First-principles data

WO3 (tungsten trioxide) (P-42_1m), under +3% shear between [110] and [001] by r²SCAN (remark: doubtful) -> directionally averaged hole effective mass (harmonic mean) 1.656 m0
AgBiOSe (P4/nmm) by MGGAC -> directionally averaged hole effective mass (harmonic mean) 0.489 m0
Sr2CN2H2 (P-3m1) by GGA-PBEsol -> directionally averaged hole effective mass (harmonic mean) 1.322 m0, Voigt–Reuss–Hill shear modulus 15.50 GPa, E_VRH 42.16 GPa, C11 78.89 GPa, C12 29.09 GPa
Zn3InAlSe6 (R3), (0001) in-plane biaxial strain of -1.5% by MVS -> directionally averaged hole effective mass (harmonic mean) 0.685 m0
MnGe3SSe3 (Cm) by PBEsol+U (remark: not the ground state; doubtful: the gap is so narrow that the bands may be inverted) -> directionally averaged hole effective mass (harmonic mean) 0.119 m0
CdBi2O4 (C2/m) by r²SCAN -> directionally averaged hole effective mass (harmonic mean) 0.975 m0
Pb3Ti2O5F4 (I4/mmm), under an applied pressure of 16 GPa by r²SCAN -> directionally averaged hole effective mass (harmonic mean) 0.796 m0
RbMg4Sb3 (P4/mmm), -1% uniaxial strain along [001] by mTASK -> directionally averaged hole effective mass (harmonic mean) 0.584 m0
Ta3N5 (Cmcm), +4.5% shear strain between [001] and [010] by DFT-LDA -> directionally averaged hole effective mass (harmonic mean) 0.556 m0
C6H9InF3NO (P2_1/c) by r2SCAN+D3(BJ) (remark: doubtful) -> directionally averaged hole effective mass (harmonic mean) 7.121 m0
KNaCdSnS4 (C2) by MGGAC (remark: doubtful) -> directionally averaged hole effective mass (harmonic mean) 2.980 m0
TaVO5 (Pmc21), +4.5% biaxial strain in the (001) plane by GGA-PBEsol (remark: doubtful) -> directionally averaged hole effective mass (harmonic mean) 5.147 m0
C12H14Cl2N2O8 (P-1) by HSE06+D3(BJ) (remark: doubtful) -> directionally averaged hole effective mass (harmonic mean) 6.004 m0
TiAs2O6F2 (P-3m1) by rev-vdW-DF2 (remark: doubtful) -> directionally averaged hole effective mass (harmonic mean) 2.085 m0
K5AuP2 (R-3m) by r²SCAN (remark: doubtful) -> directionally averaged hole effective mass (harmonic mean) 2.560 m0
C28H22O2S4 (P2_1/c), under an applied pressure of 1.5 GPa by rVV10 -> directionally averaged hole effective mass (harmonic mean) 1.335 m0
C3H9ClSi (P2_1/m), under an applied pressure of 0.5 GPa by r2SCAN+rVV10 (remark: doubtful) -> directionally averaged hole effective mass (harmonic mean) 1.797 m0
LaPtSbO6 (P312) by mTASK (remark: doubtful) -> directionally averaged hole effective mass (harmonic mean) 2.264 m0
Cd4SnSiO8 (P2/m), at 1.5 GPa by r²SCAN (remark: doubtful) -> directionally averaged hole effective mass (harmonic mean) 5.565 m0
GeSb4S7 (P-3m1), -0.75% biaxial strain in the (0001) plane by EV93 -> directionally averaged hole effective mass (harmonic mean) 0.510 m0
C30H36Br2N2O4 (P-1) by r2SCAN+D3(BJ) -> directionally averaged hole effective mass (harmonic mean) 3.316 m0
Ag3NO3Se (R3c), +1.5% uniaxial strain along [1-100] by vdW-DF3-opt1 (remark: doubtful) -> directionally averaged hole effective mass (harmonic mean) 1.508 m0
Li5PSe (P4/mmm) by OFR2 (remark: doubtful) -> directionally averaged hole effective mass (harmonic mean) 0.469 m0
AgSc4AlSe8 (P-42m), +1.2% uniaxial strain along [100] by GGA-PBEsol -> directionally averaged hole effective mass (harmonic mean) 1.007 m0, strain-induced change in total energy 0.160 meV per atom, σ_uniaxial (tensile > 0) 0.175 GPa